the Bethe-Salpeter equation for an X-ray absorption spectrum (on r2SCAN's bands) predicts that Be(NO₃)₂ (I4̄2d) has a cross-section at the first peak of the Be K edge by the Bethe-Salpeter equation of 0.900 Mb.